First-principles data

Zr6Co23 (space group Fm-3m)
functional: PBEsol+DMFT at 600 K with a fixed double counting
magnetic ions' share of the states at the poorer edge of the gap by DMFT, taken as 0 if there is no gap or a wide band sets it: 0.00 %
mean lasting moment of the Co atoms by DMFT: 0.54 μB

Na3ScCl6 (space group P21/c)
functional: r2SCAN+rVV10
magnetic moment: 0.00 μB per atom

NbO20Ta3V4 (space group Pm, no. 6)
functional: HSE06
computed least direct gap: 3.50 eV
computed band gap with spin-orbit coupling: 3.46 eV

Nb3Si2 (space group P4/mbm, no. 127)
functional: the RPA on a reaction (on r2SCAN's orbitals)
energy given off on taking up H2 by the RPA: 0.17 eV per molecule

AsBiHg (space group C2/m, no. 12)
functional: r2SCAN+rVV10
volume: 26.4 Å³ per atom

BiKP2S6 (space group P21, no. 4)
functional: r2SCAN+rVV10
shear modulus: 13 GPa
Young's modulus: 32 GPa

Sc3RuC4 (space group Immm)
functional: r2SCAN
formation energy: -0.59 eV per atom

Y2MnIr3 (space group P63/mmc), (10-12) surface
functional: r2SCAN
surface energy: 1.83 J/m²

Ba2OTe(111) surface (space group P4/nmm, no. 129)
functional: r2SCAN
remark: perhaps lowered by a distortion
surface energy: 0.27 J/m²

O3PaTl (space group Pm-3m, no. 221)
functional: r2SCAN
bulk modulus: 147 GPa

MnCoCuGe2 (space group Pmma), double counting: fixed, bands: pbesol, kelvin: 600
functional: PBEsol+DMFT at 600 K with a fixed double counting, paramagnetic
paramagnet's gap by DMFT: 0.0 eV
mass enhancement by DMFT: 2.12
electronic heat capacity coefficient γ by DMFT, per formula unit: 19.1 mJ/(mol K²)
paramagnet's largest lasting local moment along one axis by DMFT: 1.21 μB
largest instantaneous local moment along one axis by DMFT: 2.274 μB

O4Sc2Zn spinel(311) surface
functional: r2SCAN
surface energy: 1.46 J/m²

α-P2Zn (space group P43212, no. 96)
functional: r2SCAN
density: 3.59 g/cm³
energy above competing phases: -122 meV/atom
cohesive energy: 3.08 eV/atom
expt.: density = 3.51 g/cm³ (tetragonal)

chalcopyrite P2SnZn
functional: r2SCAN+rVV10
bulk modulus: 76 GPa
expt.: bulk modulus = 69.4 GPa (chalcopyrite, 298 K)

C6N6O3(20-21) surface (space group P63/m, no. 176)
functional: r2SCAN+D4
surface energy: 0.10 J/m²

Ti5Sb (space group C2/m), (001) surface
functional: r2SCAN
work function: 3.79 eV

Sc5AlSe4 (space group I4/m), (001) surface
functional: r2SCAN
surface energy: 0.59 J/m²

B2KO6Sb(10-1) surface (space group Cc, no. 9)
functional: r2SCAN
remark: may be polar
surface energy: 0.85 J/m²

Ge3PrRh (space group I4mm, no. 107)
functional: r2SCAN
volume: 19.6 Å³ per atom

Mo2Ga2C (space group P63/mmc)
functional: r2SCAN
volume: 14.4 Å³ per atom

DyFe6GaGe5 (space group P-6m2), double counting: fixed, bands: r2scan, kelvin: 600
functional: r2SCAN+DMFT at 600 K with a fixed double counting
remark: 4f levels left out
magnetic ions' share of the states at the poorer edge of the gap by DMFT, taken as 0 if there is no gap or a wide band sets it: 0.00 %

layered perovskite Nb2O7Sr2 (space group Cmc21, no. 36)
functional: HSEsol
magnetic moment: 0.00 μB per atom

CoFe6Si (space group P4/mmm, no. 123)
functional: r2SCAN+DMFT at 600 K with a fixed double counting
magnetic ions' share of the states at the poorer edge of the gap by DMFT, taken as 0 if there is no gap or a wide band sets it: 0.00 %
mean lasting moment of the Fe atoms by DMFT: 1.45 μB

LaRhHg (space group Cmcm), (010) surface
functional: r2SCAN
surface energy: 0.89 J/m²